DFT results

* Al4Ir3La2Pd (P-4m2): DFT (r2SCAN) reflectance trough wavelength 570 nm, reflectance at the dip 49 %
* BaGaNi (P2_13): DFT (r2SCAN) reflectance trough wavelength 420 nm, reflectance at the dip 38 %
* RhRu (P-6m2): DFT (r2SCAN) reflectance trough wavelength 440 nm, reflectance at the dip 71 %
* CoCr4CuS8 (F-43m): DFT (r2SCAN) reflectance trough wavelength 680 nm, reflectance at the dip 24 %
* Sr3Al2TiO9 (P-3m1): DFT (r2SCAN) reflectance trough wavelength 700 nm, reflectance at the dip 2 %
* Cu2Y3 (P4/mbm): DFT (r2SCAN) reflectance trough wavelength 480 nm, reflectance at the dip 41 %
* Ca5Ga2Al3Sn (P-6m2): DFT (r2SCAN) reflectance trough wavelength 600 nm, reflectance at the dip 50 %
* Ca3PtAl3Ge2 (P-62m): DFT (r2SCAN) reflectance trough wavelength 450 nm, reflectance at the dip 43 %
* Ge3Ta3Ti2 (P6_3/mcm): DFT (r2SCAN) reflectance trough wavelength 390 nm, reflectance at the dip 41 %
* Ru6SbTi5 (Immm): DFT (r2SCAN) reflectance trough wavelength 600 nm, reflectance at the dip 55 %
* Hf2S (P-3m1): DFT (r2SCAN) reflectance trough wavelength 420 nm, reflectance at the dip 45 %
* Se2SnZr (R-3m): r2SCAN+rVV10 reflectance trough wavelength 700 nm, reflectance at the dip 41 %
* SrLaAu2 (P4/mmm): DFT (r2SCAN) reflectance trough wavelength 420 nm, reflectance at the dip 13 %
* CaLa3Pd8 (R3m): DFT (r2SCAN) reflectance trough wavelength 520 nm, reflectance at the dip 48 %
* MgNi8Sn4Sr (I422): DFT (r2SCAN) reflectance trough wavelength 440 nm, reflectance at the dip 37 %
* AgSrZn (P-6m2): DFT (r2SCAN) reflectance trough wavelength 690 nm, reflectance at the dip 61 %